Simulation summary

Within PET-OMAD-S (machine-learned potential), Sc₂HfIr₃ (space group P4/mmm, tetragonal) is found to have a compression modulus of 171 GPa. Within r²SCAN, As substituting for Se in Mg6S5Se (space group C2/m) (1 in 6) is found to have a substitutional energy of 3.04 eV. A substitutional Pb impurity at the Sn site in Na₂CoSnO₄ (space group P2/m, monoclinic) (substituted fraction x = 1/4) was studied in HSE06 (remark: doubtful: it includes the strain energy of another functional's geometry), where its substitutional energy equals 2.84 eV. Within PBEsol, a neutral vacant As site in YAsTe (space group P4/nmm, tetragonal) (48-atom supercell, referenced to the pure elements) is found to have an E_f of 1.30 eV. Pd25Ge9 (space group P-3) was studied in OFR2, where its density of electronic states g(E) within roughly 0.4 eV on either side of the Fermi level equals 0.442 states/eV per atom. Within r²SCAN, TiNiCuAl(110) (space group F4̄3m, cubic) (8.3 Å thick film) is found to have an average nearest-neighbor distance ⟨d_NN⟩ of 2.480 Å, a distance between the top and bottom atomic planes of the slab of 6.369 Å and a shortest interatomic distance d_min of 2.409 Å. Within r²SCAN, HfTa₆Mo₂(100) (space group C2/m, monoclinic) (9.8 Å thick film) is found to have an average nearest-neighbor distance ⟨d_NN⟩ of 2.717 Å, a distance between the top and bottom atomic planes of the slab of 8.278 Å and a shortest interatomic distance d_min of 2.555 Å. A neutral P vacancy in In3GaP2As2 (space group Fmm2) (32-atom cell, from the pure elements) was studied in HSE06 (remark: doubtful: it includes the strain energy of another functional's geometry), where its E_f equals 2.90 eV.